ωB97M-V//ωB97X-D3(BJ) run on the gas-phase dissociation SiBr(NMe2) → Si(NMe2) + Br (remark: not checked against measurements) finished: energy required to break the bond at T = 0 K = 3.83 eV
PBE0-D3(BJ)//ωB97X-D3(BJ) run on unimolecular decomposition of RuF3(g) to RuF2(g) and F(g) (remark: not checked against measurements) finished: energy required to break the bond at T = 0 K = 3.17 eV
PBE0-D3(BJ)//ωB97X-D3(BJ) run on unimolecular decomposition of POI2(g) to PI2(g) and O(g) (remark: not checked against measurements) finished: energy required to break the bond at T = 0 K = 4.80 eV
B2GP-PLYP-D3(BJ)//ωB97X-D3(BJ) run on gas-phase dissociation Mo(cod)(CO)2 → Mo(CO)2 + cod, cod: 1,5-cyclooctadiene (remark: not checked against measurements; a ground state's spin is unsure) finished: energy required to break the bond at T = 0 K = 3.30 eV